Simulation summary

We ran mBJ on orthorhombic ZnSb (space group Pbca) (on the r2SCAN structure) and found that its calculated minimum direct band gap is 0.84 eV.
We ran DFT-r2SCAN on szomolnokite (FeSO₄·H₂O) (remark: in its own antiferromagnetic order) and found that its magnetic moment per atom is 0.00 μ_B/atom.
We ran BLYP on Br₂Co (space group P3̄m1) (remark: it relaxed far from the starting structure) and found that its formation energy per atom is -0.38 eV per atom. In experiments on it, the formation enthalpy is -55.5 kcal/mol (298 K).
We ran DFT-PBE on InBr (space group Cmcm) and found that its formation energy per atom is -0.69 eV per atom. When InBr (Cmcm) is measured, the formation enthalpy is -175.3 kJ/mol (298.15 K).